bare TaN(100) (cubic, distorted), MoO2Cl2 adsorbed on a full inhibitor layer of bis(dimethylamino)dimethylsilane (bound by SiMe2(NMe2)2 → SiC4H12N* + C2H6N*; 1.3 per nm²), 10 Pa gas pressure, 1.54 nm² cell | transition-state theory on r²SCAN+rVV10 (remark: not checked against measurements; its electronic state is in doubt; the ideal slab's distortion is peculiar to this cell; with estimated vibrations) | log10(θ) at adsorption-desorption equilibrium for the intact molecule, 400 °C, reactions ignored: 0.0
bare Ru(0001), bis(ethylcyclopentadienyl)ruthenium adsorbed on a full inhibitor layer of pinacolborane (bound by HBpin → BC6H12O2* + ½ H2; 2.5 per nm²), less one molecule per cell,, 1.57 nm² cell, gas at 10 Pa | transition-state theory on optB88-vdW//r²SCAN+rVV10 (remark: not checked against measurements; with estimated vibrations) | log10(θ) at adsorption-desorption equilibrium for the intact molecule, 250 °C, reactions ignored: -6.8